compound  symmetry  theory  result
orthorhombic AgOSSb  Pbcm  r2SCAN  volume 19 Å³ per atom
tetragonal Bi2CaCdCs2  P-4m2  r2SCAN+rVV10  nearest neighbours (Ca–Bi) 3.13 Å; nearest neighbours (Cd–Bi) 3.13 Å; nearest neighbours (Cs–Bi) 3.93 Å
monoclinic NaO2Ti  C2/m  r2SCAN+U  nearest neighbours (Ti–O) 2.03 Å; nearest neighbours (Na–O) 2.39 Å
Zn2GaAl6  C2/m  r2SCAN  width of hyperbolic range 0.00 eV; mean interband ε2 from 800 to 2500 nm 105
orthorhombic As2Li8Po  Immm  r2SCAN  distance to the next valence band 0.00 eV
tetragonal Fe2KP2Rb  P4mm  r2SCAN+rVV10  quadrupole coupling size (K) 1.48 MHz; highest NQR line (K) 0.741 MHz; field gradient Vzz (Fe) 3.30 ×10²¹ V/m²; field gradient's asymmetry (Fe) 0.02
rhombohedral KLi6O6Rh  R-3m  r2SCAN  mean Bader basin volume (K) 17.3 Å³; mean Bader basin volume (Li) 2.8 Å³; mean Bader basin volume (Rh) 10.4 Å³; mean Bader basin volume (O) 15.1 Å³
CsK4AuAs2  P63/mmc  r2SCAN+rVV10  field gradient Vzz (Cs) 6.24 ×10²¹ V/m²; field gradient's asymmetry (Cs) 0.00; quadrupole coupling size (Cs) 0.517 MHz; highest NQR line (Cs) 0.111 MHz; field gradient Vzz (As) 8.71 ×10²¹ V/m²; field gradient's asymmetry (As) 0.00